First-principles data

crystal & system & functional & remark & result \\
\hline
clean alpha-Al$_2$O$_3$ (0001) & ordered monolayer of the thiol C6HF5S (R-SH → RS* + H*, R = pentafluorophenyl, H* on a surface anion) & r2SCAN+rVV10 on rev-vdW-DF2 geometries & not checked against measurements; a small difference, which magnifies errors; at one density or more, a surface atom has sunk, which raises the work function, and another form may be as low & grafting energy per additional molecule between grafting densities of 2.04 and 2.56 nm⁻² (negative = favourable) -1.6 eV \\
pristine Ru(0001) & reaction Ru(chd)(CO)3 → C9H7O3Ru* + H* (by C-H scission; Ru(chd)(CO)3 = tricarbonyl(1,3-cyclohexadiene)ruthenium) at a full inhibitor layer of ethanol (bound by EtOH → C2H5O* + ½ H2; 5.7 per nm²), 1.57 nm² supercell & r2SCAN+rVV10 & an unconfirmed saddle; the inhibitors move aside, over an unknown barrier & q$_{Bader}$ of the reacting Ru atom at the transition state 0.02 e; q$_{Bader}$ of the reacting C atom at the transition state -0.04 e; q$_{Bader}$ of the reacting H atom at the transition state -0.18 e \\